{"compound": "gaseous Ir(allyl)2", "system": "name: bis(allyl)iridium", "method": "ωB97X-D3(BJ)", "Hirshfeld charge of the iridium atom [e]": 0.15, "Hirshfeld charge on each allyl ligand [e]": -0.08, "net Hirshfeld spin population at the Ir site": 0.83, "Hirshfeld spin population on each allyl ligand": 0.09}
{"compound": "hydroxylated wurtzite ZnO(0001) (5.6 bridging OH/nm²)", "system": "surface Zn atom (bonded to 4 O; 1.2 Å below the adsorbate-free surface's top heavy atom; one of 3 alike) beside reacted AlMe2Cl (split into C2H6Al (on O) and Cl (on Zn)), surface coverage 0.92 nm⁻²", "method": "r2SCAN on r2SCAN+rVV10 geometries", "remark": "the slab has an unscreened polarization field; other products may be lower", "ground-state q_Bader(Zn) [e]": 1.31, "net Bader charge of the core-ionized zinc atom, core-hole charge included [e]": 1.87, "range (max − min) of Zn 2p3/2 shifts over like atoms in the initial-state approximation [eV]": 0.26}